Simulation summary

compound	space group	case	method	remark	result	expt.
orthorhombic ordered Sn0.5Si0.5O2	Cmmm, orthorhombic	same cell size and shape as SnGeO4	MACE-MPA-0 (machine-learned potential)	-	Voigt–Reuss–Hill shear modulus 97.17 GPa; VRH-averaged elastic modulus E 238.2 GPa; Voigt-Reuss-Hill Poisson ratio ν_VRH 0.226; longitudinal sound speed in the polycrystalline material 7.232 km s⁻¹; aggregate shear-wave velocity VS 4.305 km s⁻¹; Debye temperature ΘD from the average sound velocity 635.6 K	-
tetragonal ordered W0.75Mo0.25O3	P4, tetragonal	-0.75% equibiaxial strain in (001)	LDA	-	calculated minimum direct band gap 0.568 eV	-
tetragonal YScN2	P4/mmm, tetragonal	-	LAK	doubtful	electron effective mass m* 0.27 mₑ	-
cubic germanium(II) sulfide	F-43m, cubic	-	PET-OMat-S (machine-learned potential)	doubtful: it includes the strain energy of another functional's geometry	formation energy 0.0 eV/atom	GeS (Pnma): formation enthalpy = -69 kJ/mol (298 K)